DFT results

1. HfZrBi(100) surface [I4mm], d_slab = 11.2 Å: r2SCAN+SOC electronic density of states near the Fermi level (within about 0.2 eV) 0.900 states/eV per atom
2. Ta2WO6(001) surface [P4_2/mnm], d_slab = 16.9 Å: DFT-HSE06 electronic density of states near the Fermi level (within about 0.2 eV) 0.233 states/eV per atom
3. UWC2 [Pnma], (010) surface, 8.0 Å film: DFT-PBEsol electronic density of states near the Fermi level (within about 0.2 eV) 1.476 states/eV per atom
4. NbV2C(010) surface [Cmcm], d_slab = 13.2 Å: DFT-PBEsol electronic density of states near the Fermi level (within about 0.2 eV) 0.777 states/eV per atom
5. MgZnIn(11-20) surface [P-6m2], d_slab = 6.9 Å: DFT-PBEsol (remark: doubtful) electronic density of states near the Fermi level (within about 0.2 eV) 0.466 states/eV per atom
6. MgLa2Ga2, thin (100)-oriented layer, ~8 Å thick, indexed on the ordered crystal's axes, outermost Ga replaced by Al: DFT-HSE06 electronic density of states near the Fermi level (within about 0.2 eV) 1.021 states/eV per atom
7. TiV2Ru [F-43m], (110) surface, 8.5 Å film: DFT-HSE06 electronic density of states near the Fermi level (within about 0.2 eV) 0.775 states/eV per atom
8. ScV2(100) surface [I4/mmm], d_slab = 7.9 Å: DFT-r2SCAN electronic density of states near the Fermi level (within about 0.2 eV) 1.185 states/eV per atom
9. In6Ga2Bi [C2/m]: WC (remark: doubtful) electronic density of states near the Fermi level (within about 0.2 eV) 0.432 states/eV per atom
10. ThZn4(100) surface [I4/mmm], d_slab = 4.2 Å: DFT-HSE06 (remark: doubtful) electronic density of states near the Fermi level (within about 0.2 eV) 0.594 states/eV per atom
11. Sc5Pt4Zn(101) surface [P4/mmm], d_slab = 13.0 Å: DFT-PBEsol electronic density of states near the Fermi level (within about 0.2 eV) 0.705 states/eV per atom
12. Fe2Ir3Zn(110) surface [P4/mmm], d_slab = 7.6 Å: DFT-HSE06 electronic density of states near the Fermi level (within about 0.2 eV) 0.404 states/eV per atom, spin polarisation near the Fermi level -39.85 %, max. atomic spin moment m_s 3.563 μB
13. ZrTiGeSi3(100) surface [C2], d_slab = 6.5 Å: DFT-PBEsol electronic density of states near the Fermi level (within about 0.2 eV) 0.601 states/eV per atom
14. Ti2TaAl9(100) surface [C2/m], d_slab = 20.5 Å: optB88-vdW electronic density of states near the Fermi level (within about 0.2 eV) 0.479 states/eV per atom
15. Co2NiAl5(100) surface [I4mm], d_slab = 4.0 Å: DFT-PBEsol electronic density of states near the Fermi level (within about 0.2 eV) 0.677 states/eV per atom
16. TaPt [Cmcm]: DFT-PBEsol electronic density of states near the Fermi level (within about 0.2 eV) 0.918 states/eV per atom, Fermi-surface average of v_F 3.340 10⁵ m/s